First-principles data

iron cobalt antimonide (Fe$_{7}$Co$_{8}$Sb) [Pm$\bar{3}$m], pair: Fe Sb by a learned potential -> lowest energy to swap two atoms with a machine-learned force field (MLFF-optimized cells, not reoptimized by DFT) -0.13 eV, machine-learned potential energy difference, lowest competing ordering minus the given structure, in cells relaxed by that potential and not by DFT (smallest cells, or any size if clearly below that structure) -5 meV/atom
Sr$_{4}$Y$_{4}$Mn$_{2}$Fe$_{3}$Zr$_{3}$O$_{24}$ [Cc], pair: Fe Mn by a learned potential -> lowest energy to swap two atoms with a machine-learned force field (MLFF-optimized cells, not reoptimized by DFT) -0.13 eV, machine-learned potential energy difference, lowest competing ordering minus the given structure, in cells relaxed by that potential and not by DFT (smallest cells, or any size if clearly below that structure) -3 meV/atom